Calculated properties

Compound & System & Theory & Remark & Result \\
\hline
Si(100)-(2×1), with one Cl on each dimer atom & etch step (*Ge)2(*SiCl)SiCl + HCl(g) → (*Ge)2SiCl2 + *SiHCl (HCl breaking the Si-Si dimer bond; Ge in place of two of the site's Si neighbours), 1.18 nm² cell & ωB97M-V//r2SCAN+rVV10 & not checked against measurements & E_ads of the reactant prior to reaction (more negative = stronger binding) -0.15 eV; energy change from the separated reactants to the product -0.23 eV \\
α-cristobalite SiO2(101) with 4.9 single silanols per nm² & reaction O-Hf(NEtMe)3* + N2H4 → O-Hf(NEtMe)2(NHNH2)* + HNEtMe (co-reactant's ligand exchange; following O-H* + Hf(NEtMe)4 → O-Hf(NEtMe)3* + HNEtMe; the grafted Hf is bonded to one O and one OH of the surface), 1.63 nm² cell & rev-vdW-DF2//r2SCAN+rVV10 & not checked against measurements & adsorption energy before reaction, E(adsorbed) − E(separated) -1.03 eV; energy of the separated products relative to the separated reactants, at the best site found -0.28 eV \\